Calculated properties

We ran transition-state theory on PBEsol with r2SCAN+rVV10's prefactor on Co₁ on 3% biaxially strained (tensile) graphene (remark: the same calculation in r2SCAN+rVV10 missed its lab check on barriers) and found that its hopping rate per path in the easiest direction at 25 °C is 4.3 s⁻¹, its hopping rate per path in the easiest direction at 100 °C is 1400 s⁻¹, its hopping rate per path in the easiest direction at 250 °C is 990000 s⁻¹ and its hopping rate per path in the easiest direction at 400 °C is 3.8e+07 s⁻¹.
We ran RPBE//rev-vdW-DF2 on the reaction 2 NiCp2(g) + 3/2 [AlCl3]2(g) + 13/2 H2(g) → Ni2Al3(s) + 4 CpH(g) + 9 HCl(g) (remark: this method missed its lab check, putting depositions too far uphill) and found that its E_elec(products) − E_elec(reactants) is 5.16 eV, its thermodynamic driving force as ΔG of reaction at 200 °C, each gas at 1 bar is 3.07 eV, its thermodynamic driving force as ΔG of reaction at 300 °C, each gas at 1 bar is 2.59 eV and its thermodynamic driving force as ΔG of reaction at 400 °C, each gas at 1 bar is 2.13 eV.
We ran RPBE//rev-vdW-DF2 on bond scission in Si₃H₈* to give SiH₃SiH₂* and SiH₃* on Si-terminated NbSi₂(101̄2) with a pre-existing I adlayer of 5.2 atoms per nm² (1.53 nm² cell) (remark: the layer rearranges into a higher form than its reference, and a lower one may exist; an adsorbed state may be short-lived; DFT didn't follow the whole path) and found that its reverse reaction barrier with respect to separately adsorbed products is 2.08 eV.
We ran r2SCAN meta-GGA on a free-standing 0.89 nm thick (100) film of TaC [Fm-3m] (4 atomic layers) (remark: not checked against measurements) and found that its excess energy with respect to bulk at 0 K is 0.255 eV/atom and its excess energy per unit nominal surface area at 0 K is 1.64 J/m2.
We ran B3LYP-D4/C-PCM with no outer waters on [Ga(C₇H₆N₂)(OH)(H₂O)₄]²⁺ in aqueous solution (octahedral, singlet, ligand bound by 1 ring N, protonated at ring N; ligand, in any protonation state: benzimidazole) and found that its highest harmonic vibrational frequency is 3819 cm-1.
We ran LC-ωPBE-D3(BJ)/SMD//B3LYP-D4 on the aqueous cleavage of the Ge-Ge bond of GeH3-GeH3 (a cluster model of germanium) by OH⁻ with N(CH3)4⁺ (3 further explicit waters, etchant at 1 mol/L, its parts already together, direct path with no adduct) (remark: this method missed its lab check; a structure keeps a stray imaginary mode; ωB97M-V's barriers for Ge and SiGe are far above those from measured etch rates) and found that its Gibbs energy of activation at 25 °C taken as the largest increase from the reactants or any preceding minimum is 106.5 kJ/mol and its log10 k (Eyring, per bond, k in s⁻¹, 25 °C, 1 M preassociated etchant) is -5.9.
When low-density a-InGaZnO₄ (5.24 g/cm³) with interstitial Cl (at a site where it rests at charge -1 as a chloride ion, with Cl bonded to Zn at 2.52 Å, In at 2.70 Å, In at 2.87 Å, Fermi level at the conduction band minimum, against ½Cl2) is calculated with HSE06 hybrid DFT (remark: a learned potential made the glass; not checked against measurements; one site in one model; includes a lasting rearrangement of the glass), the formation energy at charge -1 is -1.44 eV.
When an Al vacancy in aluminum arsenide (net spin 3 μB at charge 0 and 2 μB at charge -1) is calculated with HSE06 hybrid DFT (remark: the spin is unsure; such values missed their lab check), the FWHM at 0 K of the luminescence from hole capture by a centre of charge -1 is 0.15 eV.
We ran transition-state theory with Eckart tunneling on ωB97M-V//ωB97X-D3(BJ) on the homogeneous gas-phase protolytic reaction between Sn(NH₂)Cl₃ and NH₃ producing Sn(NH₂)₂Cl₂ and HCl (remark: this method missed its lab check on rates) and found that its log₁₀ of the second-order rate constant (cm³ molecule⁻¹ s⁻¹) in the infinite-pressure limit at 100 °C is -20.3, its log₁₀ of the second-order rate constant (cm³ molecule⁻¹ s⁻¹) in the infinite-pressure limit at 200 °C is -18.9, its log₁₀ of the second-order rate constant (cm³ molecule⁻¹ s⁻¹) in the infinite-pressure limit at 300 °C is -18.0 and its log₁₀ of the second-order rate constant (cm³ molecule⁻¹ s⁻¹) in the infinite-pressure limit at 400 °C is -17.3.
We ran harmonic transition-state theory on optB88-vdW//rev-vdW-DF2 on the reaction AlBr* → Al* + Br* on Al-terminated D023-ZrAl3(110) (remark: the same calculation in rev-vdW-DF2 missed its lab check on barriers) and found that its log10(k_1/s⁻¹), forward step, T = 200 °C is 10.0, its log10(k_1/s⁻¹), forward step, T = 300 °C is 10.4, its log10(k_1/s⁻¹), forward step, T = 400 °C is 10.7, its log₁₀(k_−1/s⁻¹), reverse step, per site with θ = 1 for each reacting adsorbate, T = 300 °C is 7.2 and its log10 of the reactive uptake coefficient per gas-surface collision at T = 300 °C is 0.0.
When a C atom (in C5H7O2; bonded to O and 2 C; one of 2 alike) of reacted acetylacetone (enol) (split into C5H7O2 (on Si) and H (on N)) on bare β-Si3N4(10-10) (coverage 0.76 per nm²) is calculated with r2SCAN ΔSCF on r2SCAN+rVV10 geometries (remark: not checked against measurements; other products may be lower; less sure, as electrons probably drifted into a level that the hole pulls down), the C 1s BE shift vs. C bound to O and 2 C in Hacac vapor, r(C–O) 1.25 Å, r(C–C) 1.43–1.50 Å is -0.46 eV and the final-state (screening) part of the C 1s shift (relative to C bonded to O and 2 C in gaseous Hacac, C-O 1.25 Å, C-C 1.43 to 1.50 Å) is -3.15 eV.
We ran r2SCAN meta-GGA on substitutional Cd on the Ge site in tetragonal germanium dioxide (in its lowest form at each charge) (remark: not checked against measurements) and found that its (-1/-2) thermodynamic transition level above the valence band edge is 0.92 eV, its pressure dependence of the (-1/-2) level above E_V, d(E_T − E_V)/dP is 15 meV/GPa and its pressure coefficient of the (-1/-2) transition level relative to the conduction band, as depth below the CBM is 36 meV/GPa.
We ran a mean-field microkinetic model on rev-vdW-DF2 (worse than guessing on published processes) on thermal ALD of HfN on Hf/N-terminated HfN(100) from Hf(N(CH3)2)4, then N2H4 (doses: 10 Pa for 2 s then 100 Pa for 10 s, with 5 s purges) (remark: this model missed its lab check; the model lacks some of a nitride's states, so a lack of growth may be false; growth from the precursor alone may be false; the model has no sink for the precursor's carbon, so any that stays limits growth; saturation is unsure, as dense layers rebuild the surface; unlimited, CVD-like growth from an endless supply of gas, off the film's composition, with solid C favoured) and found that its net Hf loading per cycle at T = 400 °C is 3.1 atoms/nm² and its net N loading per cycle at T = 400 °C is 4.2 atoms/nm².
We ran LAK on r2SCAN geometries on a Zn atom (bonded to 4 O; 3.41 Å from the defect) at an O vacancy (charge +2; the missing O was bonded to 4 In; nearest metals In at 2.1 Å, In at 2.2 Å, In at 2.5 Å, In at 2.6 Å and Zn at 3.4 Å) in amorphous mixed oxide of indium, gallium and zinc in the atomic proportions 10:1:1 (remark: such values missed their lab check; a learned potential made the glass) and found that its ⁶⁷Zn C_Q is 22.7 MHz.
When substitutional W on the Hf site in ferroelectric orthorhombic hafnium oxide (net spin 1 μB at charge +1 and 2 μB at charge 0) is calculated with HSE06 hybrid DFT, the mass-weighted structural difference ΔQ = (Σ m_i ΔR_i²)^½ between charge states +1 and 0 is 1.67 amu^½ Å and the max. atomic displacement, +1/0 is 0.10 Å.
We ran RPBE//r2SCAN+rVV10 on the etch step (*O)SiF3 + Cl2(g) → *OCl + SiClF3(g) (Cl2 breaking the last Si-O back bond; once the site has reacted with 2 HF) on α-cristobalite SiO2(101) with 4.9 NH2 per nm² (1.63 nm² cell) (remark: r2SCAN+rVV10 missed its lab check on barriers; a lower path may exist; the surface is metastable, as it has a lower form) and found that its activation barrier relative to the adsorbed reactants is 3.11 eV, its barrier height relative to the separated reactants is 2.98 eV and its reverse barrier height measured from the adsorbed product state is 1.47 eV.